When the Cr-Mn-Pd compound CrMnPd₆ (space group P4/mmm) is calculated with r2SCAN meta-GGA, the largest sphere-integrated spin magnetisation is 4.21 Bohr magnetons.
When the Mg-Pd-Ga compound Mg₃Pd₂Ga (space group P4/mmm) is calculated with r2SCAN meta-GGA, the 4d-projected electron count per Pd site in the occupied bands is 9.7, the palladium 4d band centre (filled states only, Fermi level at zero) is -3.27 eV, the 4s-projected electron count per Ga site in the occupied bands is 1.6, the gallium 4s band centre (filled states only, Fermi level at zero) is -6.03 eV, the 4p-projected electron count per Ga site in the occupied bands is 2.8 and the gallium 4p band centre (filled states only, Fermi level at zero) is -3.01 eV.
We ran r2SCAN meta-GGA on Cu₂Au₆Ge (copper gold germanide) (space group C2/m) (remark: metallic, and in good metals electrons carry most of the heat) and found that its Pugh ratio (K/G) is 7.24, its longitudinal acoustic velocity is 3.18 km s⁻¹, its speed of sound (transverse waves) is 1.09 km s⁻¹, its average acoustic velocity is 1.24 km s⁻¹, its Debye temperature TD is 145 K and its minimum lattice thermal conductivity is 0.46 W m⁻¹ K⁻¹.
When Fe₂GaSi (iron gallium silicide) (space group P4/mmm) is calculated with r2SCAN meta-GGA, the second-order elastic constant C11 is 369 GPa, the second-order elastic constant C12 is 179 GPa, the second-order elastic constant C13 is 168 GPa, the second-order elastic constant C33 is 352 GPa, the second-order elastic constant C44 is 149 GPa and the second-order elastic constant C66 is 143 GPa.